MEAM (force field) gives a Mo5 Pt4(110) slab in I4/mmm (d_slab = 5.9 Å) a surface energy of 2.37 J/m2.

PBEsol gives a Fe1 Ru3 Sc4(100) slab in I4/mmm (d_slab = 11.2 Å) a surface energy of 1.98 J/m2.

HSE06 gives a Co3 Ni2 Pd1(110) slab in P4/mmm (d_slab = 7.1 Å) (remark: doubtful: it includes the strain energy of another functional's geometry) a surface energy of 1.27 J/m2.

r2SCAN+D3(BJ) predicts that a calcium metavanadate(001) slab in C2/c (d_slab = 11.1 Å) has a surface energy of 0.73 J/m2.

r²SCAN predicts that an Ag2 Ra1 S4 Sn1(010) slab in I222 (d_slab = 3.6 Å) has a surface energy of 0.29 J/m2.

Stillinger-Weber (force field) predicts that a Hg3 S1 Se2(010) slab in Cc (d_slab = 12.8 Å) has a surface energy of 0.59 J/m2.

PBEsol predicts that an Al2 La2 Se1(10-11) slab in R-3m (d_slab = 14.9 Å) has a surface energy of 1.24 J/m2.

LDA predicts that the (10-11) surface of RhPd in P-3m1 (9.1 Å film) (remark: doubtful: it includes the strain energy of another functional's geometry) has a surface energy of 2.67 J/m2.

HSE06 predicts that a Cs1 S2 Sc1(11-20) slab in P63/mmc (d_slab = 9.6 Å) has a surface energy of 0.40 J/m2.

HSE06 gives an Ag1 Fe1 Sc2(110) slab in P4/mmm (d_slab = 8.8 Å) (remark: doubtful: it includes the strain energy of another functional's geometry) a surface energy of 1.75 J/m2.

r²SCAN gives a Fe2 Ga1 Mn1(110) slab in Fm-3m (d_slab = 7.9 Å) (remark: not the ground state; doubtful: it includes the strain energy of another functional's geometry) a surface energy of 1.71 J/m2.

HSE06 gives a Si1 W1 Zr1(100) slab in Pnma (d_slab = 10.4 Å) (remark: doubtful: it includes the strain energy of another functional's geometry) a surface energy of 3.38 J/m2.

r²SCAN gives an Al1 Ba1 Zn2(11-20) slab in R-3m (d_slab = 6.6 Å) a surface energy of 0.67 J/m2.

vdW-DF-cx gives an In1 Sn1 Y1(11-20) slab in P3m1 (d_slab = 9.1 Å) (remark: doubtful: it includes the strain energy of another functional's geometry) a surface energy of 0.72 J/m2.

HSE06 gives an As4 Si2 Sr3(001) slab in C2/c (d_slab = 9.3 Å) (remark: doubtful: it includes the strain energy of another functional's geometry) a surface energy of 0.44 J/m2.

r2SCAN+SOC predicts that an Al2 Ba1 Pt2(100) slab in P4/nmm (d_slab = 11.1 Å) has a surface energy of 0.89 J/m2.